First-principles data

When Na<sub>2</sub>CdSnSe<sub>2</sub>S<sub>2</sub> (#5) is calculated with DFT-PBEsol, the formation energy is -0.74 eV/atom.

When Be<sub>2</sub>Cl<sub>3</sub>I (#8) is calculated with DFT (LDA), the formation energy is -1.42 eV/atom.

We ran hybrid DFT (HSE06) on Pb<sub>6</sub>SnSe<sub>7</sub> (#139) and found that its formation energy is -0.58 eV/atom.

We ran hybrid DFT (HSE06) on HfTiGeSi<sub>3</sub> (#5) and found that its formation energy is -0.48 eV/atom.

We ran DFT (r2SCAN) on Au2Tl2I3Br5 (P1) (remark: doubtful: it includes the strain energy of another functional's geometry) and found that its formation energy is -0.57 eV/atom.

When AgAuCdSiS<sub>4</sub> (#82) is calculated with DFT (LDA) (remark: doubtful: it includes the strain energy of another functional's geometry), the formation energy is -0.42 eV/atom.

We ran PET-OMat-S (machine-learned potential) on HfAg<sub>3</sub>S<sub>4</sub> (#215) and found that its formation energy is -0.55 eV/atom.

When Rb<sub>2</sub>K<sub>3</sub>AuO<sub>2</sub>Te (#25) is calculated with hybrid DFT (HSE06) (remark: doubtful: it includes the strain energy of another functional's geometry), the formation energy is -1.08 eV/atom.